1. monoclinic Pd3Te4 (C2/m, monoclinic): DFT (r2SCAN) resistivity–mean free path product along the worst axis 22.3 ×10⁻¹⁶ Ω m²
2. Ta2Mo (Cmcm): DFT (r2SCAN) resistivity–mean free path product along the worst axis 11.1 ×10⁻¹⁶ Ω m²